{"formula": "amorphous SiO2 with 4.1 F per nm²", "case": "etch step (*O)2SiF2 + HF(g) → (*O)SiF3 + *OH (HF breaking the Si-O back bond), at the Si that starts bonded to F at 1.56, F at 1.58, O at 1.60 and O at 1.61 Å, whose 1.61 Å bond breaks, 1.45 nm² cell", "xc": "HSE06-D3(BJ)//r²SCAN+rVV10", "remark": "r2SCAN+rVV10 missed its lab check on barriers; one patch of a glass that a learned potential made; one site of one small amorphous model; the surface is metastable, as it has a lower form", "activation barrier relative to the adsorbed reactants [eV]": 1.05, "ΔE‡ measured from the separated reactants [eV]": 0.84, "activation energy of the reverse reaction [eV]": 1.15, "overall energy barrier (largest rise from any state to a later one) [eV]": 1.05}
{"formula": "Cl-covered Si(001)-2×1, strained by +3.0% in its plane", "case": "reaction H2(g) + Cl* → H* + HCl(g) (exchange with a surface group; the two bonds swap partners) at a surface Si atom, 2.51 nm² cell", "xc": "ωB97M-V//r²SCAN+rVV10 with a CCSD(T) cluster correction", "remark": "not checked against measurements", "activation barrier relative to the adsorbed state [eV]": 2.04, "apparent barrier referenced to separated reactants [eV]": 2.00, "reverse activation energy from the adsorbed products [eV]": 1.43}